When As substituting for S (next to 2 Mo and 1 W) in a sheet of WMoS2Se2 (1 in 12) is calculated with vdW-DF-cx, the calculated largest energy gap near the Fermi level is 1.412 eV and the calculated energy gap between occupied and unoccupied states is 0.000 eV. When ZrFeCo4 in No. 216 is calculated with r²SCAN, the average DOS within approximately ±0.4 eV of the Fermi level is 0.936 states/eV per atom, the DOS spin polarization near EF is -58.03 % and the largest on-site spin moment is 3.083 μB. We ran PET-OMAD-S (machine-learned potential) on Ti10Ga6N in No. 162 and found that its c44 is 80.37 GPa and its ν_VRH is 0.244. When an antimony-on-hafnium substitution in CaLa2HfO6 in No. 146 (on 1 of 4 sublattice sites) is calculated with GGA-PBEsol, the substitution energy is 7.20 eV. When a neutral Ti-on-Mo antisite (next to 5 S and 1 Se) in TiMoS2Se2 in Pm (24-atom cell, from the pure elements) is calculated with BEEF-vdW (remark: doubtful: it includes the strain energy of another functional's geometry), the formation energy E_f is -0.58 eV. When the (100) surface of ZrCoSi3 in Cmmm (7.6 Å film) is calculated with GGA-PBEsol, the average DOS within approximately ±0.2 eV of the Fermi level is 0.666 states/eV per atom. When ZrSe2 in No. 227 is calculated with r²SCAN, the density ρ is 5.175 g/cm³, the average nearest-neighbor distance is 2.700 Å, the a-axis length is 10.86 Å and the mean interatomic distance between selenium and its 3 nearest neighbouring atoms is 2.700 Å. In experiments on ZrSe2 (P-3m1), the density is 5.47 g/cm³. When Ga2GeSe in No. 122 is calculated with GLLB-SC, the conduction-band effective mass is 0.04 m0.